Relaxed structures from a DFT study of one Ar atom in amorphous Y2O3

They can include metastable forms, forms that only their symmetry keeps from distorting, and reference structures, such as a clean host or a free molecule. Many lattices were held, and may come from another functional. Learned potentials proposed many of the starting structures, and made any amorphous part.

A cell of the film (63 O and 42 Y atoms), relaxed in r2SCAN+rVV10:
105
Lattice="11.5932 -0.1569 -0.0326 -0.1569 11.7112 -0.0933 -0.0327 -0.0933 11.6303" pbc="T T T"
Y 3.539 4.778 0.211
O 8.397 5.666 0.312
O 4.164 0.891 0.392
O 3.038 9.299 0.644
O 6.29 10.713 0.553
O 0.853 0.312 0.745
Y 10.037 7.094 0.676
O 5.566 7.811 0.801
O 8.761 8.894 0.963
Y 10.561 1.739 1.072
O 0.203 8.773 1.177
Y 7.337 3.958 1.423
Y 2.441 1.926 1.538
O 2.508 6.462 1.512
O 6.717 1.764 1.833
Y 1.697 10.488 1.944
O 9.292 3.188 2.122
O 3.582 3.658 2.076
O 10.874 5.827 2.088
Y 3.934 8.004 2.207
Y 7.037 8.567 2.346
Y 5.324 0.026 2.382
Y 10.014 10.079 2.561
O 0.487 2.618 2.698
O 9.761 0.541 2.887
Y 0.787 7.268 2.892
O 3.224 0.302 3.046
O 5.279 9.539 3.342
Y 10.743 4.209 3.476
O 0.306 10.956 3.538
O 7.414 6.931 3.643
Y 7.984 1.897 3.717
Y 3.117 4.867 3.735
O 2.275 8.847 3.664
O 7.115 3.921 3.753
O 8.295 9.647 3.772
O 4.371 6.658 3.892
O 10.779 8.293 3.854
O 6.22 0.527 4.283
O 1.168 5.589 4.33
Y 11.425 1.062 4.372
Y 6.139 5.523 4.887
O 9.865 2.668 5.054
Y 9.042 7.502 5.056
O 10.239 5.568 5.193
Y 6.713 10.384 5.152
Y 3.545 0.251 5.356
O 4.296 4.231 5.358
Y 3.871 8.347 5.404
Y 0.49 9.576 5.352
O 1.739 1.736 5.611
O 10.808 11.177 5.949
O 4.75 10.255 6.226
O 7.743 5.89 6.393
Y 0.537 6.251 6.385
O 7.926 8.874 6.506
O 1.962 10.789 6.457
Y 9.203 4.256 6.607
O 2.086 7.978 6.63
O 5.047 7.085 6.686
O 10.789 8.071 6.703
O 7.695 -0.033 6.815
Y 3.131 3.225 6.913
O 4.25 1.32 7.057
Y 9.244 10.52 7.341
Y 0.844 0.721 7.483
O 1.918 5.072 7.501
Y 6.92 7.417 7.852
Y 5.81 0.124 8.046
O 10.738 5.106 8.077
Y 3.693 6.184 8.395
Y 2.483 9.664 8.36
O 1.706 2.413 8.496
O 8.298 3.424 8.474
O 10.607 0.303 8.669
O 4.105 3.986 8.716
Y 10.498 7.549 8.846
O 5.811 5.974 9.124
O 1.537 11.505 9.205
O 4.176 10.863 9.277
Y 6.138 3.781 9.411
O 8.523 6.674 9.394
O 9.627 9.491 9.373
Y 0.986 4.151 9.519
Y 9.1 1.559 9.608
O 5.381 1.757 9.567
O 3.426 8.095 9.631
O 0.704 8.924 9.61
O 7.476 0.025 9.674
Y 3.234 1.337 9.9
O 6.568 8.675 9.854
Y 9.396 4.685 10.086
O 2.358 5.708 10.273
Y 11.37 10.774 10.313
O 10.696 2.951 10.54
O 11.15 6.273 10.62
Y 4.731 9.46 10.85
Y 8.053 10.06 10.812
Y 6.71 6.654 10.939
O 7.743 2.806 11.018
Y 1.672 7.613 11.104
O 2.284 2.959 11.213
O 9.681 0.069 11.383
Y 6.336 1.053 11.381
O 5.677 4.635 11.538

A cell of the film with one added Ar (1 Ar, 63 O and 42 Y atoms), relaxed in r2SCAN+rVV10:
106
Lattice="11.6058 -0.071 -0.1153 -0.0698 11.7476 0.0188 -0.1129 0.0181 11.4918" pbc="T T T"
O 4.916 6.885 0.004
O 1.255 11.484 0.033
O 4.033 0.703 0.088
O 0.841 6.528 0.21
O 7.631 8.834 0.168
O 4.222 9.499 0.189
O 1.601 2.634 0.279
O 7.568 2.807 0.297
Y 9.068 7.159 0.392
Y 2.763 7.781 0.447
O 10.052 11.427 0.362
Y 0.037 4.328 0.537
O 7.111 11.69 0.533
Y 11.522 9.821 0.751
Y 8.925 1.294 1.274
Y 5.143 11.011 1.549
Y 3.499 4.333 1.566
Y 2.099 0.912 1.703
O 10.061 5.21 1.689
Y 7.771 4.469 1.818
O 1.492 8.739 1.915
Y 5.706 7.169 2.045
O 10.172 8.41 2.016
O 5.598 4.724 2.23
O 3.482 6.608 2.194
O 7.814 6.81 2.235
O 1.316 4.79 2.373
Y 8.341 9.683 2.42
O 6.112 9.273 2.545
Y 0.148 6.788 2.613
O 3.327 2.548 2.858
O 8.402 2.632 2.914
O 0.467 11.265 2.853
O 3.318 11.305 2.859
O 11.334 2.438 3.227
O 9.016 11.671 3.212
O 5.99 0.068 3.528
Y 1.848 9.829 3.812
Y 1.616 3.39 4.088
Y 9.832 3.783 4.204
Y 11.015 0.572 4.264
O 7.792 4.704 4.257
Y 3.385 6.965 4.335
O 1.271 7.587 4.324
O 5.697 6.736 4.43
Y 8.318 6.812 4.413
Y 4.132 0.955 4.451
Y 7.629 1.178 4.468
Y 5.607 4.417 4.487
O 10.468 6.096 4.581
O 3.779 9.097 4.601
O 8.108 9.075 4.564
O 3.25 4.775 4.74
Y 5.868 9.849 4.669
O 1.941 1.304 4.976
O 5.778 2.326 5.324
O 9.458 2.003 5.421
Y 0.058 7.508 6.133
O 0.863 3.727 6.235
O 4.45 11.327 6.153
O 1.329 9.554 6.273
O 7.628 11.477 6.353
O 11.275 0.275 6.518
O 8.001 7.011 6.561
O 3.482 7.096 6.637
O 5.124 4.746 6.705
O 5.888 9.035 6.671
Y 3.485 9.319 6.847
Y 2.787 4.994 6.857
Y 5.849 6.82 6.882
Y 8.299 9.091 6.906
Y 1.507 1.656 7.091
Y 9.218 0.993 7.486
Y 5.395 2.771 7.531
O 10.47 8.633 7.458
O 0.677 6.217 7.747
O 3.217 3.066 7.848
Y 5.93 11.161 7.913
Y 11.214 4.185 7.998
Y 0.165 10.446 8
O 9.434 3.026 8.176
O 1.767 0.182 8.761
O 4.751 1.106 8.936
O 7.317 9.586 8.851
O 4.362 9.822 8.866
O 5.797 6.801 8.996
O 10.197 11.473 9.04
O 0.737 2.703 9.059
O 7.547 0.632 9.177
O 6.529 3.464 9.24
Ar 2.839 5.924 9.557
Y -0.069 7.352 9.732
O 10.492 5.205 9.903
Y 2.911 2.307 10.011
O 1.502 8.933 10.045
Y 8.643 3.749 10.078
Y 5.735 8.569 10.212
Y 2.915 10.758 10.257
Y 11.43 1.071 10.385
Y 5.69 5.198 10.386
Y 8.513 10.561 10.386
O 10.183 8.647 10.646
Y 6.091 1.555 10.653
O 4.152 3.726 11.052
O 7.686 5.49 11.189
O 10.137 2.571 11.337

A cell of the film with one added Ar (1 Ar, 63 O and 42 Y atoms), relaxed in r2SCAN+rVV10:
106
Lattice="11.6058 -0.071 -0.1153 -0.0698 11.7476 0.0188 -0.1129 0.0181 11.4918" pbc="T T T"
O 4.309 3.571 0.005
O 4.062 9.49 0.026
O 3.931 0.655 0.129
O 5.018 6.832 0.062
O 7.65 8.772 0.065
O 1.297 2.381 0.239
Y 9.124 7.066 0.158
O 9.939 11.418 0.285
O 7.451 2.767 0.361
O 6.948 11.597 0.449
Y 2.934 7.651 0.468
Y 11.382 9.819 0.875
Y 8.732 1.183 1.218
O 10.209 5.339 1.314
Y 11.365 3.438 1.387
Y 5.019 10.934 1.506
Y 2.087 0.767 1.651
O 1.292 8.436 1.722
Y 7.942 4.479 1.808
Y 3.592 4.284 1.947
O 10.074 8.375 2.012
Y 5.748 6.988 2.103
O 7.899 6.785 2.191
O 5.769 4.656 2.29
O 3.533 6.571 2.276
Y 8.189 9.52 2.308
O 5.976 9.154 2.436
O 9.322 2.863 2.547
O 1.24 4.793 2.564
Y -0.011 6.727 2.666
O 3.086 2.3 2.943
O 0.43 11.147 2.88
O 3.255 11.169 2.919
O 8.862 11.637 3.127
O 0.123 2.325 3.466
O 5.845 11.713 3.516
Y 1.851 9.592 3.708
Y 10.831 0.453 4.13
O 7.979 4.594 4.153
O 3.633 4.587 4.297
O 1.313 7.42 4.28
Y 1.778 3.477 4.415
Y 8.249 6.804 4.406
Y 4.099 0.934 4.541
Y 9.974 3.728 4.5
Y 5.815 4.315 4.546
O 10.408 6.183 4.499
Y 3.395 6.735 4.506
O 5.77 6.732 4.478
O 8.008 9.049 4.491
Y 7.511 0.902 4.612
O 3.685 8.901 4.636
Y 5.689 9.678 4.603
O 9.257 1.912 5.418
O 5.834 2.185 5.369
O 2.73 2.101 5.9
O 1.188 9.647 5.907
Y 0.022 7.57 5.991
O 0.145 3.754 6.066
O 4.375 11.17 6.105
O 11.275 0.424 6.316
O 7.644 11.376 6.377
O 5.634 4.735 6.616
O 7.975 7.044 6.562
O 5.857 9.032 6.645
O 3.434 7.067 6.742
Y 5.818 6.84 6.923
Y 8.256 9.117 6.854
Y 3.289 9.287 6.912
Ar 8.49 4.394 7.107
Y 1.095 2.018 7.236
O 10.464 8.699 7.353
Y 9.167 0.989 7.554
Y 5.214 2.905 7.585
O 0.696 6.414 7.651
Y 0.144 10.545 7.739
Y 5.847 11.118 7.841
Y 11.21 4.504 8.081
Y 2.801 5.863 8.485
O 10.254 2.546 8.648
O 1.445 3.704 8.734
O 1.611 9.373 8.815
O 7.242 9.456 8.812
O 4.376 9.884 8.844
O 4.513 1.18 8.94
O 3.997 4.096 8.903
O 10.091 11.312 8.888
O 1.46 0.707 8.964
O 5.101 6.716 8.981
O 7.462 0.551 9.133
O 6.686 3.321 9.224
Y -0.014 7.647 9.418
O 10.202 5.681 9.64
Y 2.848 2.574 10.133
Y 2.844 10.942 10.06
Y 8.692 3.743 10.156
Y 5.62 8.515 10.19
Y 11.29 0.967 10.349
O 1.839 6.726 10.278
Y 8.443 10.478 10.3
Y 5.519 5.003 10.398
Y 5.996 1.522 10.63
O 10.325 8.682 10.668
O 7.621 5.423 11.128
O 9.984 2.433 11.381
O 1.075 11.255 11.472

A cell of the film with one added Ar (1 Ar, 63 O and 42 Y atoms), relaxed in r2SCAN+rVV10:
106
Lattice="11.6058 -0.071 -0.1153 -0.0698 11.7476 0.0188 -0.1129 0.0181 11.4918" pbc="T T T"
O 4.301 9.723 -0.019
O 1.353 11.309 0.04
O 4.199 0.921 0.106
O 7.722 8.918 0.074
O 1.332 2.421 0.237
O 5.282 7.1 0.241
Y 3.232 7.883 0.322
O 10.105 11.522 0.278
O 7.403 2.752 0.426
Y 9.082 7.269 0.389
O 11.208 5.952 0.472
O 7.123 11.625 0.586
Y 11.467 9.825 0.799
Y 11.385 3.728 0.876
Y 8.915 1.298 1.184
O 1.599 8.652 1.6
Y 5.062 11.094 1.562
Y 7.774 4.444 1.826
Y 1.846 0.792 1.87
Y 3.55 4.215 1.938
O 9.934 8.684 1.911
Y 1.103 6.622 2.166
O 3.367 6.571 2.211
O 9.669 3.313 2.253
O 5.67 4.658 2.278
O 7.841 6.68 2.301
Y 5.717 7.051 2.345
Y 8.142 9.762 2.344
O 1.315 4.495 2.465
O 5.943 9.21 2.465
O 3.245 2.214 2.903
O 0.421 10.954 2.915
O 3.241 11.185 2.96
O 8.957 0.062 3.109
Ar 10.331 6.198 3.069
O 0.325 1.96 3.324
O 5.944 11.697 3.586
Y 1.908 9.537 3.748
Y 10.917 0.299 4.221
O 7.927 4.406 4.162
O 3.579 4.573 4.223
O 1.276 7.225 4.244
Y 1.821 3.273 4.364
Y 10.045 3.656 4.441
Y 4.166 0.871 4.542
O 7.967 8.915 4.536
Y 5.732 4.248 4.638
O 5.795 6.593 4.633
O 3.772 8.763 4.589
Y 7.557 0.945 4.715
Y 3.389 6.646 4.724
Y 8.174 6.634 4.72
Y 5.724 9.661 4.669
O 9.464 1.812 5.28
O 5.834 2.168 5.462
O 10.159 5.736 5.629
O 2.954 2.1 5.912
O 0.293 3.621 5.914
O 1.297 9.49 5.911
O 4.473 11.114 6.096
Y 0.166 7.371 6.19
O -0.038 0.438 6.446
O 7.771 11.384 6.409
O 5.134 4.743 6.662
O 5.855 8.935 6.697
O 7.85 6.947 6.805
O 3.268 7.079 6.861
Y 8.267 9.083 6.858
O 10.423 8.694 7.028
Y 3.353 9.324 6.987
Y 5.759 6.769 7.094
Y 1.259 2.068 7.341
Y 4.78 2.818 7.506
Y 10.522 4.487 7.539
Y 9.349 1.224 7.558
Y 0.142 10.398 7.705
O 8.674 3.303 7.77
Y 5.97 11.17 7.841
O 0.64 6.169 7.958
O 11.113 2.455 8.447
O 2.838 3.603 8.433
Y 2.788 5.826 8.602
O 1.879 9.657 8.701
O 7.361 9.551 8.827
O 4.665 0.995 8.873
O 4.556 9.887 8.858
O 10.236 11.367 8.886
O 1.75 0.93 9.149
O 4.994 6.653 9.149
O 7.652 0.641 9.191
O 6.04 3.427 9.433
O 9.972 5.316 9.463
Y 11.442 6.861 9.84
Y 8.46 3.737 9.909
Y 3.014 11.048 9.992
Y 5.812 8.656 10.214
Y 11.45 1.001 10.264
Y 8.629 10.56 10.279
Y 2.953 2.477 10.359
O 1.975 6.76 10.422
Y 6.124 1.439 10.575
O 10.366 8.623 10.595
Y 5.565 5.185 10.691
O 9.954 2.512 11.09
O 3.684 4.304 11.267
O 7.719 5.441 11.262

A cell of the film with one added Ar (1 Ar, 63 O and 42 Y atoms), relaxed in r2SCAN+rVV10:
106
Lattice="11.6058 -0.071 -0.1153 -0.0698 11.7476 0.0188 -0.1129 0.0181 11.4918" pbc="T T T"
O 4.3 9.721 -0.017
O 1.353 11.313 0.044
O 4.203 0.921 0.104
O 7.717 8.922 0.075
O 1.33 2.427 0.234
O 5.281 7.1 0.241
Y 3.23 7.881 0.322
O 10.106 11.524 0.278
O 7.406 2.754 0.424
Y 9.08 7.275 0.391
O 11.208 5.98 0.472
O 7.123 11.629 0.591
Y 11.379 3.756 0.834
Y 11.466 9.825 0.801
Y 8.921 1.302 1.182
O 1.598 8.65 1.601
Y 5.059 11.096 1.563
Y 7.777 4.445 1.824
Y 1.835 0.796 1.879
Y 3.546 4.213 1.934
O 9.926 8.694 1.909
O 9.688 3.327 2.24
Y 1.106 6.62 2.172
O 3.365 6.568 2.209
O 5.669 4.656 2.27
O 7.839 6.678 2.301
Y 5.716 7.051 2.345
Y 8.136 9.771 2.342
O 1.301 4.487 2.457
O 5.939 9.21 2.467
O 3.245 2.214 2.902
O 0.416 10.946 2.917
O 3.236 11.187 2.961
O 8.954 0.068 3.108
Ar 10.33 6.223 3.073
O 0.335 1.94 3.352
O 5.944 11.697 3.587
Y 1.909 9.536 3.75
Y 10.913 0.285 4.23
O 7.93 4.398 4.155
O 3.579 4.574 4.217
O 1.28 7.224 4.248
Y 1.821 3.273 4.365
Y 10.055 3.656 4.431
Y 4.165 0.87 4.542
O 7.968 8.913 4.537
Y 5.731 4.246 4.633
O 5.796 6.59 4.632
O 3.774 8.762 4.59
Y 7.557 0.949 4.714
Y 3.392 6.645 4.728
Y 8.172 6.629 4.72
Y 5.725 9.661 4.671
O 9.467 1.815 5.278
O 5.832 2.169 5.46
O 10.159 5.732 5.629
O 2.957 2.101 5.913
O 0.298 3.622 5.916
O 1.297 9.492 5.915
O 4.472 11.113 6.096
Y 0.165 7.37 6.19
O 7.771 11.384 6.406
O -0.045 0.433 6.455
O 5.132 4.742 6.657
O 5.854 8.932 6.699
O 7.849 6.945 6.804
O 3.271 7.078 6.864
Y 8.266 9.081 6.858
O 10.422 8.691 7.036
Y 3.354 9.322 6.989
Y 5.759 6.766 7.096
Y 1.26 2.062 7.34
Y 4.778 2.818 7.503
Y 10.528 4.483 7.54
Y 9.353 1.223 7.556
Y 0.143 10.394 7.713
O 8.678 3.303 7.769
Y 5.971 11.171 7.842
O 0.641 6.172 7.958
O 11.117 2.451 8.445
O 2.836 3.601 8.432
Y 2.788 5.823 8.604
O 1.879 9.645 8.71
O 7.362 9.55 8.827
O 4.667 0.997 8.872
O 4.556 9.889 8.858
O 10.237 11.366 8.888
O 1.75 0.922 9.146
O 7.652 0.641 9.191
O 4.993 6.649 9.151
O 6.042 3.429 9.432
O 9.99 5.305 9.473
Y 11.443 6.873 9.836
Y 8.455 3.736 9.905
Y 3.013 11.045 9.995
Y 5.811 8.656 10.214
Y 11.451 0.999 10.265
Y 8.631 10.559 10.279
Y 2.953 2.472 10.358
O 1.972 6.754 10.424
Y 6.125 1.439 10.575
O 10.358 8.633 10.592
Y 5.565 5.183 10.695
O 9.951 2.51 11.081
O 3.683 4.301 11.263
O 7.723 5.443 11.26

A cell of the film (63 O and 42 Y atoms), relaxed in r2SCAN+rVV10:
105
Lattice="11.6058 -0.071 -0.1153 -0.0698 11.7476 0.0188 -0.1129 0.0181 11.4918" pbc="T T T"
O 4.9 6.917 -0.014
O 4.067 0.765 0.082
O 0.994 6.421 0.11
O 7.643 8.82 0.149
O 1.275 11.48 0.056
O 4.233 9.533 0.174
O 1.555 2.595 0.294
O 7.551 2.78 0.303
Y 9.064 7.13 0.371
Y 2.789 7.77 0.399
O 10.062 11.419 0.356
Y 0.041 4.319 0.515
O 7.13 11.657 0.526
Y 11.533 9.809 0.747
Y 8.928 1.283 1.271
Y 5.139 11.027 1.548
Y 3.444 4.392 1.569
O 10.067 5.237 1.643
Y 2.064 0.929 1.741
Y 7.746 4.46 1.813
O 1.477 8.694 1.895
Y 5.705 7.167 2.037
O 10.168 8.395 2.009
O 5.575 4.716 2.224
O 3.489 6.622 2.203
O 7.81 6.799 2.229
O 1.29 4.801 2.401
Y 8.34 9.675 2.4
O 6.109 9.274 2.528
Y 0.144 6.783 2.63
O 3.307 2.576 2.871
O 8.418 2.631 2.909
O 0.465 11.249 2.867
O 3.311 11.31 2.855
O 11.349 2.429 3.247
O 9.014 11.665 3.208
O 5.989 0.074 3.522
Y 1.854 9.804 3.791
Y 1.619 3.411 4.13
Y 9.831 3.77 4.21
O 7.788 4.7 4.248
Y 11.012 0.561 4.272
Y 3.389 6.957 4.35
O 1.273 7.585 4.33
Y 4.128 0.962 4.449
O 5.694 6.732 4.427
Y 8.335 6.807 4.402
Y 7.63 1.176 4.465
Y 5.596 4.416 4.493
O 8.104 9.067 4.547
O 10.489 6.089 4.591
O 3.782 9.094 4.596
Y 5.869 9.848 4.654
O 3.235 4.791 4.814
O 1.951 1.321 4.999
O 5.777 2.327 5.323
O 9.457 1.999 5.423
O 4.462 11.327 6.14
Y 0.114 7.48 6.163
O 0.849 3.743 6.276
O 1.339 9.538 6.278
O 7.646 11.478 6.343
O 11.277 0.27 6.519
O 8.008 7.007 6.55
O 3.49 7.113 6.647
O 5.142 4.748 6.729
O 5.902 9.042 6.658
Y 3.493 9.327 6.847
Y 5.858 6.828 6.866
Y 8.317 9.086 6.886
Y 2.797 5.033 6.957
Y 1.501 1.668 7.108
O 10.49 8.61 7.429
Y 9.228 0.993 7.488
Y 5.38 2.76 7.534
O 0.789 6.199 7.826
O 3.214 3.065 7.869
Y 5.944 11.152 7.89
Y 11.209 4.189 8.028
Y 0.17 10.435 7.998
O 9.416 3.035 8.181
O 1.744 0.186 8.77
O 7.334 9.574 8.835
O 4.753 1.084 8.927
O 4.37 9.84 8.857
O 5.746 6.823 8.976
O 10.202 11.454 9.037
O 0.723 2.708 9.081
O 7.565 0.61 9.165
O 6.476 3.44 9.278
Y 0.006 7.319 9.747
O 10.454 5.222 9.917
Y 2.889 2.354 10.035
O 1.531 8.943 10.049
Y 8.609 3.753 10.086
Y 5.731 8.587 10.203
Y 5.618 5.226 10.349
Y 2.934 10.797 10.251
Y 11.434 1.055 10.399
Y 8.535 10.53 10.377
Y 6.126 1.495 10.624
O 10.224 8.611 10.657
O 3.916 3.971 10.973
O 7.63 5.482 11.187
O 10.121 2.567 11.325

A cell of the film (63 O and 42 Y atoms), relaxed in r2SCAN+rVV10:
105
Lattice="11.6058 -0.071 -0.1153 -0.0698 11.7476 0.0188 -0.1129 0.0181 11.4918" pbc="T T T"
O 4.196 0.85 0.068
O 7.715 8.888 0.108
O 4.152 9.599 0.066
O 1.317 11.275 0.083
O 5.206 7.054 0.206
O 1.324 2.425 0.269
Y 9.035 7.175 0.316
O 10.052 11.431 0.323
O 7.401 2.71 0.4
Y 3.055 7.722 0.52
O 7.099 11.593 0.55
O 10.999 5.946 0.572
Y 11.465 9.775 0.829
Y 11.398 3.779 0.893
Y 8.9 1.27 1.172
Y 5.06 11.047 1.551
O 1.362 8.43 1.733
Y 7.751 4.398 1.81
Y 1.816 0.824 1.909
Y 3.473 4.378 2.017
O 10.031 8.43 2.033
O 9.658 3.298 2.195
O 7.958 6.602 2.24
O 5.667 4.638 2.326
Y 5.79 7.059 2.283
Y 8.223 9.748 2.318
O 3.581 6.638 2.362
O 6.043 9.222 2.472
O 1.077 4.714 2.644
Y 0.069 6.796 2.704
O 3.158 2.3 2.915
O 0.404 10.967 2.927
O 3.245 11.236 2.931
O 8.962 0.055 3.108
O 0.296 2.006 3.396
O 6.009 -0.002 3.541
Y 1.948 9.556 3.735
O 8.005 4.439 4.156
Y 10.906 0.315 4.258
Y 10.134 3.703 4.293
O 3.589 4.592 4.289
O 1.404 7.407 4.291
Y 1.799 3.358 4.415
Y 4.172 0.919 4.524
O 10.511 6.086 4.538
Y 8.398 6.731 4.462
O 8.047 8.99 4.49
Y 5.789 4.325 4.637
O 5.878 6.652 4.599
O 3.824 8.86 4.634
Y 7.563 0.983 4.706
Y 3.452 6.713 4.655
Y 5.793 9.69 4.666
O 9.465 1.874 5.244
O 5.838 2.228 5.441
O 2.931 2.111 5.927
O 1.356 9.66 5.904
O 0.242 3.718 5.986
O 4.567 11.159 6.089
Y 0.418 7.48 6.211
O 11.506 0.44 6.39
O 7.82 11.392 6.394
O 8.114 6.885 6.642
O 5.11 4.822 6.673
O 5.917 8.891 6.682
O 2.904 7.162 6.777
Y 8.37 9.082 6.813
Y 6.017 6.745 7.037
O 10.518 8.741 6.971
Y 3.392 9.359 6.968
Y 1.276 2.084 7.378
Y 9.371 1.213 7.535
Y 4.778 2.841 7.489
Y 10.541 4.412 7.644
Y 0.177 10.453 7.727
O 8.678 3.289 7.796
Y 6.013 11.16 7.845
O 0.537 6.141 7.986
O 11.134 2.489 8.502
O 2.843 3.616 8.462
Y 2.775 5.865 8.509
O 1.894 9.634 8.685
O 4.682 1.016 8.829
O 7.393 9.451 8.807
O 4.578 9.918 8.889
O 10.234 11.371 8.909
O 5.024 6.681 9.037
O 7.648 0.601 9.18
O 1.73 0.899 9.17
O 6.042 3.414 9.413
O 9.955 5.279 9.54
Y 8.421 3.689 9.947
Y 11.453 6.822 9.9
Y 2.985 10.985 10.043
Y 5.727 8.62 10.235
Y 11.437 0.974 10.311
Y 8.608 10.514 10.265
Y 2.954 2.467 10.393
O 1.987 6.691 10.383
Y 6.103 1.408 10.553
Y 5.493 5.182 10.62
O 10.361 8.595 10.613
O 9.959 2.472 11.11
O 7.623 5.405 11.228
O 3.698 4.248 11.359
